hydroxylated anatase TiO2 (001) facet with 4.7 singly coordinated OH groups per nm², Si atom (in Cl3Si; bonded to 3 Cl, and to O of the surface) of the adsorbed product of the step O-H* + SiCl4 → O-SiCl3* + HCl, surface concentration Γ = 0.78 nm⁻² by PBEsol ΔSCF on r2SCAN+rVV10 geometries (remark: not checked against measurements; the real surface's full reconstruction is left out; the product may have lower forms) → ΔBE(Si 2p3/2) vs. gas-phase SiCl4 (reference Si bonded to 4 Cl) -1.47 eV
dimerized (100) surface of Si0.5Ge0.5 with (2×1) periodicity and one chlorine atom adsorbed on each dimer atom, Si atom (in H2ISi; bonded to 2 H and I, and to Cl of the surface) of reacted SiH2I2 (split into ClH2ISi (with Cl from the slab, with no bond to the surface) and I (on Ge)), surface concentration Γ = 0.82 nm⁻² by PBEsol ΔSCF on r2SCAN+rVV10 geometries (remark: not checked against measurements; one random arrangement of the alloy; other products may be lower) → Si 2p3/2 XPS chemical shift vs. Si bonded to 2 H and 2 I in SiH2I2 vapor -0.80 eV
amorphous HfO2 with 6.7 OH groups/nm², Si atom (bonded to 2 F, and to O of the surface) of intact adsorbed SiF2, surface concentration Γ = 0.84 nm⁻² by HSE06 ΔSCF on r2SCAN+rVV10 geometries (remark: not checked against measurements; one small patch, and a learned potential made the glass) → ΔBE(Si 2p3/2) vs. gas-phase SiF2 (reference Si bonded to 2 F) -3.52 eV